First-principles data

## As1 Ga2 I1 (No. 8)
PBEsol+D3(BJ) results
mean density of states in a window of roughly ±0.4 eV centred on EF: 0.180 states/eV per atom

## Hf2 N3 Ti1 (No. 139)
PBE results
mean density of states in a window of roughly ±0.4 eV centred on EF: 0.354 states/eV per atom

## Mo1 Si1 (No. 198), Bi-for-Si substitution, x_Bi = 12.5%
LDA results
mean density of states in a window of roughly ±0.4 eV centred on EF: 0.607 states/eV per atom

## Hf1 N3 Zr2 (No. 71), O-for-N substitution (site 1 of 2), x_O = 6.67%
optB88-vdW results
mean density of states in a window of roughly ±0.4 eV centred on EF: 0.335 states/eV per atom

## Ag2InSn (P4/mmm), Al substituting for Sn, 12.5% Al
PBEsol results
mean density of states in a window of roughly ±0.4 eV centred on EF: 0.328 states/eV per atom

## C1 Ge3 (No. 115)
LAK results
mean density of states in a window of roughly ±0.4 eV centred on EF: 0.031 states/eV per atom

## Mo1 N1 (No. 194), Nb-for-Mo substitution (site 2 of 2), on 1 of 16 sublattice sites
PBE results
mean density of states in a window of roughly ±0.4 eV centred on EF: 0.430 states/eV per atom

## S2 Sc1 Se2 V1 (No. 156), N-for-S substitution (next to 3 V), on 1 of 8 sublattice sites
r2SCAN results
mean density of states in a window of roughly ±0.4 eV centred on EF: 0.400 states/eV per atom
spin polarization ratio near the Fermi energy: 11.11 %
net magnetic moment of the simulation cell (spin only): 3.057 μB
largest atomic spin magnetic moment: 0.761 μB

## Mo1 Re1 S4 (No. 51), neutral Re-on-Mo antisite, 24-atom supercell
LDA results
mean density of states in a window of roughly ±0.4 eV centred on EF: 0.407 states/eV per atom

## Cr1 Ge2 S3 (No. 71)
LDA results
mean density of states in a window of roughly ±0.4 eV centred on EF: 0.270 states/eV per atom
spin polarization ratio near the Fermi energy: 90.54 %
largest atomic spin magnetic moment: 3.881 μB

## ordered PtGe0.5Si0.5 (No. 99), neutral Ge-on-Pt antisite (next to 4 Ge and 2 Si), 32-atom supercell
PBEsol results
mean density of states in a window of roughly ±0.4 eV centred on EF: 0.309 states/eV per atom

## La1 Ru1 Si1 (No. 129)
r2SCAN results
mean density of states in a window of roughly ±0.4 eV centred on EF: 0.653 states/eV per atom

## Al1 C2 Nb1 Ti2 (No. 156)
optB88-vdW results
mean density of states in a window of roughly ±0.4 eV centred on EF: 0.338 states/eV per atom

## YNiAl (P-62m)
WC results
mean density of states in a window of roughly ±0.4 eV centred on EF: 0.722 states/eV per atom

## δ′-NbN, neutral vacancy on the N sublattice, 36-atom supercell
r2SCAN results
mean density of states in a window of roughly ±0.4 eV centred on EF: 0.254 states/eV per atom

## Al1 Ti1 (No. 47)
LAK results
mean density of states in a window of roughly ±0.4 eV centred on EF: 0.816 states/eV per atom